Calculated properties

compound  case  method  remark  O K-edge peak absorption cross section (single peak) [Mb]
amorphous InGaZnO4 (cooled at 270 K/ps)  O atom (of a hydroxyl; neighbours Zn at 2.06 Å (which has 4 O), In at 2.11 Å (5 O), Zn at 2.26 Å (5 O); H at 0.978 Å; 0.98 Å from the defect) at interstitial H (charge +1; as a hydroxyl; nearest metals Zn at 2.2 Å, Ga at 2.4 Å, Zn at 2.6 Å, Zn at 2.7 Å and In at 2.7 Å), 1 eV broadening, energy scale calibrated to ZnO's measured peak  r²SCAN with a full core hole  not checked against measurements; a learned potential made the glass  1.12